Computed values

Calculations on ZrCoSi3 (space group Cmmm) with HSE03 yield a density of states within about 0.2 eV of the Fermi level of 0.244 states/eV per atom.
Calculations on orthorhombic WP2 (+4.5% shear, axes [001] and [100]) with OFR2 yield a density of states within about 0.2 eV of the Fermi level of 0.177 states/eV per atom, an energy relative to the unstrained cell of 14.74 meV/atom and a shear stress of 7.070 GPa.